DFT results

Crystal  System  Theory  Remark  ¹⁷O quadrupole coupling C_Q (eQV_zz/h) [MHz]  EFG tensor asymmetry
amorphous InGaZnO4 of low density (5.53 g/cm³)  O atom (bonded to 3 In and 1 Zn at 1.97 to 2.24 Å), defect-free, quenched sample 7  r²SCAN  such values missed their lab check; a learned potential made the glass  -2.26  0.56